W3MoSe7Te (space group Pm), neutral W vacancy (site 3 of 3), 24-atom cell, from the pure elements by LDA (remark: doubtful: it includes the strain energy of another functional's geometry) => E_f 4.64 eV
monoclinic ordered Sn0.2Ge0.4Si0.4 (space group C2/m, monoclinic) by HSE06 => calculated minimum direct band gap 0.905 eV